Calculated properties

Calculations on the (100) surface of Ge2Si (I-4m2) (8.0 Å film, hydrogen-capped) with HSE03 yield an E_vac − E_CBM of 3.13 eV. Calculations on a 2D slab of cadmium tin chloride (CdSnCl4) (C2/m) (number of layers: 1) with DFT-LDA yield an E_vac − E_CBM of 4.10 eV. Calculations on yttrium lutetium niobium oxide (YLuNb2O8) (P1) with MACE-MPA-0 (machine-learned potential) yield a ΔEf of -3.20 eV per atom. Calculations on a (0 1 0)-oriented surface of W-Mo compound W3Mo (P2_1/m) (4.4 Å thick film) with DFT (PBEsol) yield a nearest-neighbor distance averaged over all atoms of 2.579 Å, a distance between the top and bottom atomic planes of the slab of 2.053 Å and a minimum distance between any two atoms of 2.578 Å.